DFT results

RPBE//r2SCAN+rVV10 predicts that the reaction N-ZrCl3* + NH3 + NH3 → N-ZrCl2(NH2)* + NH3·HCl (co-reactant's ligand exchange; following N-H* + ZrCl4 → N-ZrCl3* + HCl; the grafted Zr is bonded to one N and three NH2 of the surface) on β-Si3N4 (0001) surface with NH2 and NH densities of 6.0 and 6.0 nm⁻², respectively (periodic surface cell, 1.50 nm²) (remark: not checked against measurements) has a co-adsorption energy of both molecules before reaction (negative if bound) of -0.39 eV and a reaction energy (from the separated reactants to the adsorbed products, before desorption) of 0.33 eV.
RPBE//r2SCAN+rVV10 gives the etch step (*O)2Si(OH)2 + H2O(g) + H2O(g) → (*O)Si(OH)3 + *OH + H2O(g) (H2O breaking the Si-O back bond, with a second H2O as the proton's relay; once the site has reacted with 1 H2O) on α-cristobalite SiO2(101) with 4.9 NH2 per nm² (supercell cross-section 1.63 nm²) (remark: not checked against measurements; the surface is metastable, as it has a lower form) a co-adsorption energy of both molecules before reaction (negative if bound) of -0.31 eV, a reaction energy (from the separated reactants to the separated products) of 0.53 eV, a reaction energy (from the separated reactants to the separated products, at the best site found) of -0.12 eV and a reaction energy (from the separated reactants to the adsorbed products, before desorption) of 0.19 eV.
r2SCAN+rVV10 gives the etch step (*Si)GeF3 + HF(g) + H2O(g) → *SiH + GeF4(g) + H2O(g) (HF breaking the last Ge-Si back bond, with H2O as the proton's relay; once the site has reacted with 2 HF) on H-covered Si0.5Ge0.5(100) surface (2×1, 1 H on each dimer atom) (initial d(Ge-F) = 1.73, 1.75, 1.75 Å and d(Ge-Si) = 2.39 Å at the reacting Ge, 2.39 Å bond broken, cell area 1.22 nm²) (remark: not checked against measurements; one random arrangement of the alloy) a co-adsorption energy of both molecules before reaction (negative if bound) of -1.06 eV.
HSE06-D3(BJ)//r2SCAN+rVV10 gives the etch step (*Ge)GeF3 + HF(g) + NH3(g) → *GeH + GeF4(g) + NH3(g) (HF breaking the last Ge-Ge back bond, with NH3 as the proton's relay; once the site has reacted with 2 HF) on (2×1)-reconstructed Ge(100) surface with each dimer atom capped by a single H (supercell cross-section 1.28 nm²) (remark: not checked against measurements) a co-adsorption energy of both molecules before reaction (negative if bound) of -1.08 eV.
r2SCAN+rVV10 predicts that the etch step (*Si)3Si(CH3) + HF(g) + HF(g) → (*Si)3SiF + CH4(g) + HF(g) (HF replacing CH3, with a second HF as the proton's relay) on CH3-functionalized silicon (111) with a single Si-CH3 bond at each outermost atom (supercell cross-section 1.15 nm²) (remark: not checked against measurements) has a co-adsorption energy of both molecules before reaction (negative if bound) of -0.54 eV, a reaction energy (from the separated reactants to the separated products) of -1.43 eV, a reaction energy (from the separated reactants to the adsorbed products, before desorption) of -1.91 eV and a desorption energy of both gaseous products of 0.48 eV.
HSE06-D3(BJ)//r2SCAN+rVV10 gives the etch step *TiCl + *O + HF(g) + H2O(g) → *TiCl-F + *O-H + H2O(g) (HF splitting its H-F bond over TiCl and O, with H2O as the proton's relay) on chlorinated (110) surface of rutile TiO2 bearing 2.6 Cl/nm² at terminal sites and 2.6 Cl/nm² at bridging sites (1.15 nm^2 surface supercell) (remark: not checked against measurements; includes the strain of a crowded layer; sensitive to the slab's thickness) a co-adsorption energy of both molecules before reaction (negative if bound) of -2.02 eV.
RPBE//r2SCAN+rVV10 predicts that the etch step (*NH)(*O)Si(OH)2 + H2O(g) + H2O(g) → (*O)Si(OH)3 + *NH2 + H2O(g) (H2O breaking the Si-N back bond, with a second H2O as the proton's relay; once the site has reacted with 1 H2O) on Si2N2O (amorphous, surface groups per nm²: 1.7 NH2, 3.4 OH, 3.4 NH) (initial d(Si-O) = 1.62, 1.63, 1.66 Å and d(Si-N) = 1.71 Å at the reacting Si, 1.71 Å bond broken, cell area 1.18 nm²) (remark: not checked against measurements; one patch of a glass that a learned potential made; one site of one small amorphous model; the surface is metastable, as it has a lower form) has a co-adsorption energy of both molecules before reaction (negative if bound) of -0.71 eV.
r2SCAN+rVV10 gives the etch step *Ga + *NH2 + HCl(g) + H2O(g) → *Ga-Cl + H2O(g) + NH3(g) (HCl turning NH2 into NH3, with H2O as the proton's relay) on GaN(0001) with every outermost Ga singly capped (NH2:NH3 = 3:1) (1.05 nm^2 surface supercell) (remark: not checked against measurements; the polar slab has an unscreened field) a co-adsorption energy of both molecules before reaction (negative if bound) of -0.93 eV, a reaction energy (from the separated reactants to the separated products) of -1.33 eV, a reaction energy (from the separated reactants to the adsorbed products, before desorption) of -1.85 eV and a desorption energy of both gaseous products of 0.51 eV.